aqueous-phase [Ta(O2)2(OH)(H2O)3], distorted dodecahedral, singlet, ligand bound by 4 O; ligand, in any protonation state: peroxide
functional: B3LYP-D4/C-PCM with no outer waters
minimum bond distance r(Ta–O_lig): 1.982 Å
longest bond length from Ta to the ligand's O: 2.016 Å
r(Ta-OH): 1.984 Å
r_min(Ta–O_water): 2.244 Å
longest Ta–water bond distance: 2.290 Å